Relaxed structures from a DFT study of the Ga vacancy at the perfect screw dislocation in GaAs (F-43m)

They can include metastable forms and reference structures, such as a clean host or a free molecule. Learned potentials proposed many of the starting structures, and made any amorphous part.

The defect in the dipole's cell (As288Ga287, charge -2, net moment 1 μB), relaxed in r2SCAN:
575
Lattice="21.2493 -19.6576 2.0034 20.655 19.6576 -2.0062 0 0 16.0337" pbc="T T T"
Ga 30.109 10.236 -0.974
As 27.778 9.471 -0.756
Ga 13.843 6.895 -0.672
As 13.843 9.347 -0.744
As 25.472 6.185 -0.565
Ga 16.158 10.183 -0.596
Ga 23.132 10.259 -0.569
As 16.152 12.637 -0.563
Ga 25.434 13.558 -0.597
As 18.518 6.123 -0.499
Ga 20.832 6.962 -0.484
As 20.816 9.419 -0.529
As 23.118 12.717 -0.51
Ga 18.461 13.477 -0.476
Ga 18.551 3.67 -0.352
As 18.434 15.93 -0.332
Ga 20.732 16.783 -0.3
Ga 16.438 0.381 -0.037
Ga 40.718 0.398 0.02
As 20.653 19.232 -0.033
As 28.228 -0.25 0.142
Ga 5.788 0.485 0.112
As 25.735 -3.636 0.393
Ga 14.127 -2.952 0.386
As 5.687 2.925 0.384
Ga 35.931 3.59 0.422
Ga 28.027 -2.675 0.474
As 33.627 2.723 0.557
Ga 8.003 3.701 0.62
As 11.857 -3.879 0.695
As 8.01 6.166 0.734
As 30.399 -6.939 0.835
Ga 11.813 -6.295 0.773
Ga 31.279 6.939 0.887
As 10.335 9.408 0.983
As 31.288 9.404 0.979
As 9.462 -6.964 1.117
Ga 28.976 3.707 1.088
Ga 10.331 6.949 1.064
Ga 32.709 -6.125 1.166
As 32.69 -3.656 1.2
As 28.953 6.173 1.181
Ga 12.664 10.195 1.207
As 12.732 2.786 1.335
Ga 26.621 10.279 1.289
As 15.023 6.092 1.378
Ga 24.314 6.992 1.448
As 17.328 9.379 1.426
As 24.301 9.452 1.42
As 26.619 12.743 1.361
Ga 14.971 13.465 1.421
Ga 7.043 -2.766 1.526
Ga 15.038 3.634 1.527
As 21.999 6.153 1.53
Ga 17.339 6.923 1.48
Ga 19.642 10.217 1.475
As 19.627 12.672 1.522
Ga 21.936 13.514 1.518
As 4.742 -3.639 1.581
Ga 35.005 -2.901 1.567
As 26.663 2.892 1.563
As 10.717 -0.565 1.664
As 19.72 2.849 1.691
Ga 22.027 3.694 1.671
As 21.9 15.967 1.674
As 34.839 -0.457 1.846
Ga 26.651 0.408 1.821
Ga 12.952 0.372 1.924
As 17.514 -0.453 2.033
As 24.366 -0.402 2.002
Ga 2.275 0.438 2.002
Ga 19.811 0.401 1.982
Ga 37.17 0.364 1.981
As 6.961 -0.33 2.094
As 19.998 -16.809 2.291
Ga 22.299 -15.955 2.306
As 22.207 -3.693 2.297
Ga 17.577 -2.905 2.28
Ga 24.516 -2.842 2.326
As 22.278 -13.501 2.444
As 19.923 -6.99 2.445
Ga 22.235 -6.144 2.449
As 15.274 -3.752 2.407
As 37.144 2.808 2.375
Ga 4.529 3.733 2.406
Ga 17.61 -12.752 2.49
Ga 24.589 -12.661 2.517
As 17.615 -10.29 2.542
As 24.59 -10.205 2.548
Ga 19.928 -9.447 2.493
Ga 15.28 -6.207 2.541
As 15.297 -13.594 2.585
As 26.908 -6.908 2.608
As 29.242 -3.639 2.598
Ga 10.615 -2.912 2.615
Ga 26.903 -9.357 2.68
As 9.178 3.016 2.723
Ga 32.484 3.588 2.692
Ga 12.961 -9.483 2.757
As 12.969 -7.03 2.774
Ga 29.238 -6.091 2.787
As 32.459 6.071 2.821
Ga 30.113 10.238 3.032
Ga 9.078 0.611 3.068
As 11.525 6.112 3.138
As 33.909 -7.012 3.186
Ga 8.291 -6.099 3.187
Ga 31.542 -2.923 3.237
As 30.099 3.002 3.159
Ga 11.527 3.646 3.232
Ga 27.802 6.969 3.233
Ga 13.845 6.923 3.336
As 13.834 9.382 3.261
As 27.79 9.439 3.254
As 8.317 -3.627 3.361
Ga 29.85 0.637 3.411
As 25.477 6.176 3.445
Ga 16.154 10.197 3.41
Ga 23.127 10.251 3.439
As 16.142 12.652 3.439
Ga 25.429 13.549 3.404
As 18.511 6.111 3.508
Ga 20.825 6.953 3.523
As 20.812 9.411 3.478
As 23.115 12.708 3.496
Ga 18.453 13.487 3.531
As 36.204 -3.74 3.553
Ga 3.544 -2.833 3.644
As 16.226 2.81 3.592
Ga 25.508 3.716 3.557
Ga 38.504 -2.901 3.686
As 23.197 2.883 3.696
Ga 18.54 3.655 3.658
As 18.422 15.942 3.674
Ga 20.722 16.791 3.71
As 38.424 -0.451 3.932
As 3.387 -0.393 3.986
As 20.975 -0.426 4.012
As 27.751 -0.398 3.962
Ga 33.836 0.344 4.011
Ga 16.275 0.371 3.976
Ga 23.26 0.434 3.984
Ga 40.72 0.398 3.994
As 20.631 19.24 3.982
As 13.944 -0.482 4.075
Ga 5.654 0.442 4.073
As 31.635 -0.661 4.199
As 23.475 -16.771 4.285
Ga 18.8 -16.008 4.324
As 18.741 -3.729 4.299
Ga 21.045 -2.876 4.271
Ga 18.76 -6.184 4.443
As 25.699 -3.649 4.404
Ga 14.082 -2.927 4.393
As 5.709 2.91 4.393
Ga 35.954 3.609 4.449
As 18.79 -13.549 4.472
As 25.76 -13.472 4.528
Ga 21.102 -12.703 4.457
As 21.1 -10.245 4.499
Ga 23.415 -9.402 4.536
As 16.451 -7.027 4.53
As 23.409 -6.947 4.479
Ga 28.028 -2.823 4.496
Ga 14.126 -12.782 4.636
Ga 16.448 -9.485 4.564
Ga 25.726 -6.102 4.57
As 33.648 2.762 4.63
Ga 28.074 -12.648 4.7
As 14.137 -10.323 4.71
As 28.077 -10.198 4.707
As 11.747 -3.662 4.681
Ga 7.997 3.837 4.68
Ga 11.759 -6.15 4.773
As 7.988 6.258 4.758
Ga 30.405 -9.412 4.938
As 30.416 -6.962 4.854
Ga 31.289 6.915 4.896
As 10.341 9.416 4.996
As 31.286 9.385 4.978
As 9.452 -6.951 5.134
Ga 10.335 6.961 5.072
Ga 32.764 -6.256 5.191
As 32.776 -3.84 5.237
As 28.965 6.141 5.217
Ga 12.669 10.191 5.246
Ga 28.961 3.669 5.337
Ga 26.613 10.275 5.282
As 12.726 2.736 5.373
As 15.017 6.074 5.381
As 17.326 9.375 5.428
As 24.298 9.443 5.426
As 26.604 12.733 5.366
Ga 14.981 13.455 5.446
Ga 7.061 -2.809 5.499
Ga 15.036 3.61 5.543
As 21.996 6.151 5.536
Ga 17.334 6.916 5.487
Ga 24.311 6.983 5.457
Ga 19.641 10.216 5.48
As 19.63 12.674 5.524
Ga 21.941 13.519 5.522
As 4.747 -3.654 5.58
Ga 35.05 -2.938 5.576
As 26.64 2.904 5.598
Ga 9.044 0.557 5.675
As 19.721 2.848 5.696
Ga 22.03 3.695 5.68
As 21.91 15.976 5.674
As 35.073 -0.493 5.934
As 17.509 -0.462 5.981
As 6.834 -0.387 6.024
As 24.408 -0.392 6.033
Ga 2.27 0.44 6.042
Ga 19.795 0.398 5.962
Ga 37.327 0.359 6.005
Ga 26.702 0.467 5.974
Ga 12.86 0.331 6.139
As 19.994 -16.811 6.29
Ga 22.296 -15.962 6.307
As 22.21 -3.688 6.313
Ga 17.566 -2.911 6.275
As 22.281 -13.506 6.449
As 15.265 -3.763 6.388
Ga 24.519 -2.838 6.356
As 37.178 2.802 6.383
Ga 4.525 3.731 6.386
Ga 17.613 -12.745 6.502
Ga 24.592 -12.662 6.526
Ga 19.929 -9.444 6.504
As 19.924 -6.987 6.459
Ga 15.276 -6.218 6.535
Ga 22.237 -6.143 6.462
As 15.301 -13.583 6.607
As 17.616 -10.285 6.556
As 24.589 -10.208 6.556
As 26.906 -6.926 6.614
As 29.245 -3.65 6.625
Ga 12.956 -9.492 6.731
Ga 26.909 -9.381 6.683
As 12.958 -7.033 6.72
As 9.172 2.871 6.654
Ga 29.232 -6.105 6.79
Ga 10.613 -3.013 6.827
Ga 32.418 3.608 6.785
As 32.457 6.086 6.848
Ga 30.11 10.225 7.037
As 10.702 -0.587 7.086
As 31.68 -0.559 7.105
As 11.51 6.104 7.142
Ga 8.27 -6.109 7.204
Ga 31.591 -2.971 7.174
Ga 11.483 3.642 7.208
Ga 27.784 7.003 7.236
As 27.78 9.457 7.249
As 33.916 -7.019 7.254
As 30.117 2.821 7.321
Ga 13.843 6.892 7.342
As 13.845 9.344 7.269
As 8.274 -3.65 7.399
Ga 16.159 10.18 7.419
Ga 23.131 10.257 7.445
Ga 25.432 13.559 7.412
As 18.519 6.121 7.517
As 25.473 6.173 7.456
Ga 20.832 6.96 7.534
As 20.816 9.417 7.486
As 16.155 12.634 7.451
As 23.117 12.716 7.504
Ga 18.462 13.477 7.54
As 36.212 -3.752 7.587
Ga 3.558 -2.822 7.644
As 16.252 2.815 7.609
Ga 25.501 3.715 7.622
Ga 38.509 -2.907 7.709
As 23.188 2.882 7.711
Ga 18.554 3.668 7.668
As 18.438 15.93 7.683
Ga 20.735 16.786 7.715
As 38.447 -0.459 7.997
As 3.481 -0.379 7.999
As 20.934 -0.422 8.018
As 27.8 -0.391 8.039
Ga 33.796 0.305 7.953
Ga 16.444 0.379 7.984
Ga 23.229 0.432 7.992
Ga 40.724 0.4 8.028
As 20.652 19.235 7.981
As 14.198 -0.503 8.065
Ga 5.785 0.485 8.126
As 23.469 -16.767 8.295
Ga 18.818 -15.998 8.333
As 18.726 -3.722 8.306
Ga 21.031 -2.872 8.28
As 25.701 -3.661 8.419
Ga 14.127 -2.954 8.403
As 5.685 2.925 8.4
Ga 35.972 3.605 8.448
As 18.8 -13.543 8.479
As 25.762 -13.471 8.539
Ga 21.108 -12.7 8.462
As 21.104 -10.245 8.506
Ga 23.417 -9.402 8.545
As 16.438 -7.017 8.54
As 23.41 -6.95 8.489
Ga 18.75 -6.178 8.452
Ga 28.017 -2.812 8.516
Ga 30.019 0.523 8.469
Ga 16.441 -9.477 8.574
Ga 25.727 -6.111 8.578
As 33.676 2.737 8.63
Ga 8.002 3.699 8.637
Ga 14.122 -12.761 8.653
Ga 28.07 -12.628 8.744
As 14.121 -10.291 8.72
As 28.078 -10.181 8.734
As 11.856 -3.882 8.711
Ga 11.812 -6.299 8.788
As 8.009 6.163 8.751
As 30.412 -6.947 8.864
Ga 31.291 6.948 8.918
Ga 30.412 -9.405 8.951
As 10.337 9.401 9.005
As 31.293 9.411 8.994
As 9.461 -6.972 9.131
Ga 10.33 6.943 9.083
Ga 32.731 -6.161 9.216
As 28.945 6.247 9.22
Ga 12.671 10.171 9.23
As 32.724 -3.697 9.291
Ga 28.976 3.816 9.297
Ga 26.618 10.286 9.293
As 12.732 2.785 9.351
As 15.023 6.09 9.393
As 17.329 9.378 9.442
As 24.301 9.451 9.434
As 26.617 12.748 9.369
Ga 14.984 13.445 9.446
Ga 7.041 -2.765 9.54
Ga 15.038 3.633 9.543
As 22 6.151 9.548
Ga 17.339 6.922 9.496
Ga 24.315 6.989 9.471
Ga 19.642 10.216 9.491
As 19.628 12.671 9.538
Ga 21.937 13.515 9.533
As 4.74 -3.637 9.593
Ga 35.044 -2.931 9.598
As 26.682 2.9 9.616
As 10.717 -0.566 9.679
As 19.725 2.849 9.712
Ga 22.034 3.693 9.703
As 21.9 15.968 9.691
Ga 12.952 0.371 9.94
As 34.96 -0.488 9.951
As 24.361 -0.395 10.044
Ga 2.274 0.439 10.017
Ga 19.821 0.403 10.022
Ga 26.639 0.431 10
Ga 37.254 0.371 10.025
As 17.521 -0.45 10.059
As 6.958 -0.33 10.109
As 20.001 -16.807 10.303
Ga 22.302 -15.953 10.321
As 22.205 -3.689 10.317
Ga 17.579 -2.903 10.301
As 15.275 -3.75 10.425
Ga 24.512 -2.837 10.365
As 37.173 2.814 10.4
Ga 4.528 3.733 10.422
As 22.281 -13.498 10.46
Ga 17.62 -12.745 10.508
Ga 24.591 -12.659 10.534
Ga 19.931 -9.443 10.51
As 19.924 -6.987 10.462
Ga 22.235 -6.141 10.468
As 15.309 -13.584 10.608
As 17.619 -10.284 10.56
As 24.593 -10.201 10.565
As 26.914 -6.901 10.628
Ga 15.282 -6.204 10.558
As 29.27 -3.617 10.64
Ga 10.615 -2.912 10.63
Ga 26.907 -9.353 10.699
As 9.177 3.014 10.739
Ga 12.966 -9.478 10.775
As 12.971 -7.026 10.79
Ga 29.246 -6.081 10.805
Ga 32.482 3.637 10.761
As 32.48 6.11 10.854
Ga 30.038 0.633 11
Ga 30.115 10.255 11.048
Ga 9.077 0.61 11.084
As 33.924 -7.043 11.222
Ga 8.291 -6.098 11.198
Ga 11.527 3.643 11.249
As 11.526 6.109 11.156
Ga 31.596 -2.91 11.329
As 30.137 3.052 11.278
Ga 27.781 7.032 11.267
As 13.838 9.371 11.285
As 27.782 9.485 11.269
As 8.316 -3.626 11.374
Ga 13.847 6.915 11.356
Ga 16.157 10.189 11.43
Ga 25.429 13.549 11.418
As 18.51 6.113 11.525
As 25.479 6.18 11.468
Ga 20.825 6.955 11.541
As 20.813 9.412 11.494
Ga 23.128 10.253 11.454
As 16.149 12.642 11.465
As 23.116 12.71 11.511
As 36.227 -3.764 11.584
As 16.225 2.812 11.609
Ga 25.525 3.715 11.619
Ga 18.458 13.482 11.551
Ga 38.52 -2.908 11.709
Ga 3.544 -2.833 11.659
As 23.21 2.885 11.726
Ga 18.539 3.657 11.676
As 18.428 15.936 11.699
Ga 20.726 16.789 11.731
As 38.458 -0.458 11.981
As 3.385 -0.393 12.003
As 21.008 -0.415 12.049
As 27.937 -0.307 12
Ga 16.273 0.373 11.995
Ga 40.743 0.399 12.024
As 20.64 19.238 12.012
As 13.943 -0.479 12.092
Ga 5.652 0.442 12.089
Ga 23.31 0.438 12.059
Ga 33.926 0.374 12.061
As 23.475 -16.77 12.302
Ga 18.821 -15.999 12.343
As 18.749 -3.721 12.318
Ga 21.054 -2.866 12.296
As 31.718 -0.593 12.276
As 25.711 -3.626 12.423
Ga 14.084 -2.924 12.41
As 5.707 2.91 12.41
As 18.801 -13.54 12.49
As 25.759 -13.471 12.545
Ga 21.11 -12.695 12.474
As 21.106 -10.238 12.516
As 16.458 -7.016 12.547
As 23.416 -6.936 12.495
Ga 18.767 -6.175 12.462
Ga 28.028 -2.754 12.506
Ga 35.97 3.626 12.468
Ga 16.458 -9.472 12.582
Ga 23.42 -9.393 12.553
Ga 25.731 -6.082 12.586
Ga 14.143 -12.76 12.658
Ga 28.073 -12.649 12.716
As 14.149 -10.304 12.729
As 28.076 -10.199 12.725
As 11.748 -3.657 12.697
As 33.677 2.787 12.666
Ga 7.996 3.836 12.696
Ga 11.762 -6.142 12.789
As 7.987 6.257 12.774
As 30.407 -6.96 12.874
Ga 31.289 6.962 12.921
Ga 30.402 -9.411 12.954
As 10.339 9.416 13.011
As 31.294 9.422 12.995
As 9.453 -6.938 13.147
Ga 10.334 6.961 13.088
Ga 32.758 -6.281 13.211
As 28.958 6.232 13.226
As 32.791 -3.873 13.279
Ga 12.668 10.185 13.265
Ga 26.61 10.288 13.31
As 12.725 2.736 13.39
Ga 29.01 3.792 13.401
As 15.017 6.073 13.402
As 17.328 9.374 13.449
As 24.296 9.451 13.443
As 26.603 12.743 13.387
Ga 7.062 -2.808 13.515
Ga 17.335 6.916 13.505
Ga 24.309 6.992 13.475
Ga 19.643 10.215 13.499
As 19.633 12.672 13.544
Ga 14.979 13.454 13.464
Ga 21.944 13.518 13.541
As 4.747 -3.654 13.596
Ga 35.056 -2.953 13.591
As 26.7 2.922 13.628
Ga 15.035 3.61 13.561
As 21.995 6.155 13.553
Ga 9.042 0.558 13.691
As 19.719 2.851 13.711
Ga 22.027 3.699 13.697
As 21.913 15.974 13.694
As 17.51 -0.458 13.997
As 35.09 -0.516 13.974
As 6.832 -0.386 14.04
Ga 19.797 0.401 13.98
Ga 37.333 0.364 14.043
As 24.561 -0.35 14.075
Ga 2.276 0.439 14.065
Ga 26.947 0.48 14.114
Ga 12.856 0.332 14.155
As 20.002 -16.809 14.312
Ga 22.301 -15.96 14.327
As 22.234 -3.669 14.33
Ga 17.57 -2.905 14.292
As 15.269 -3.755 14.405
Ga 24.545 -2.798 14.382
As 37.179 2.805 14.405
Ga 4.526 3.732 14.405
As 22.283 -13.504 14.468
Ga 17.625 -12.734 14.519
Ga 24.593 -12.66 14.544
Ga 19.938 -9.432 14.522
As 19.936 -6.975 14.476
Ga 22.25 -6.125 14.479
As 15.317 -13.568 14.626
As 17.626 -10.274 14.574
As 24.588 -10.206 14.572
As 26.901 -6.924 14.626
Ga 15.282 -6.208 14.552
As 29.219 -3.634 14.629
Ga 12.965 -9.471 14.748
Ga 26.906 -9.377 14.7
As 12.965 -7.016 14.736
As 9.171 2.872 14.671
Ga 29.215 -6.08 14.799
Ga 10.613 -3.011 14.844
As 31.345 -0.431 14.781
Ga 32.328 3.661 14.789
As 32.468 6.125 14.857
Ga 31.556 -2.855 15.105
As 10.7 -0.586 15.103
Ga 8.271 -6.105 15.223
As 30.123 2.673 15.191
Ga 11.482 3.644 15.224
As 11.51 6.105 15.158
As 33.916 -7.027 15.271
Ga 27.785 7.022 15.266
As 8.274 -3.647 15.416
As 36.205 -3.755 15.612
As 16.249 2.817 15.625
Ga 25.497 3.724 15.603
Ga 38.502 -2.911 15.728
Ga 3.56 -2.825 15.663
As 23.186 2.885 15.719
Ga 33.579 0.271 15.82
As 38.441 -0.464 16.028
As 3.486 -0.381 16.02
As 20.952 -0.417 16.023
Ga 23.258 0.429 15.977
As 14.194 -0.502 16.08
As 23.47 -16.767 16.316
As 18.733 -3.716 16.321
Ga 21.039 -2.866 16.291
Ga 18.819 -15.997 16.353
As 18.802 -13.541 16.497
Ga 21.11 -12.697 16.48
As 21.108 -10.241 16.524
As 23.42 -6.94 16.505
Ga 18.757 -6.172 16.467
As 25.762 -13.471 16.556
Ga 16.448 -9.466 16.591
Ga 23.42 -9.394 16.562
As 16.445 -7.009 16.556
Ga 25.738 -6.087 16.591
Ga 14.129 -12.74 16.666
As 14.13 -10.274 16.735
As 28.076 -10.179 16.749
Ga 28.07 -12.626 16.76
Ga 30.409 -9.397 16.963
